DFT results

crystal & functional & remark & log10 of the forward rate constant in s⁻¹ (200 °C) & log10 of the forward rate constant in s⁻¹ (300 °C) & log10 of the forward rate constant in s⁻¹ (400 °C) & log10 of the backward rate constant in s⁻¹ (300 °C, per site at unit coverages) & log10 of the reaction probability per collision from the gas (300 °C) \\
\hline
H transfer from adsorbed CH$_2$NH to the Si/Ti-terminated C54-TiSi$_2$(131) surface (unit cell with a < b < c) to give CH$_2$N* and H* & harmonic transition-state theory on optB88-vdW//rev-vdW-DF2 & the same calculation in rev-vdW-DF2 missed its lab check on barriers & -0.2 & 2.2 & 3.9 & -1.9 & 0.0 \\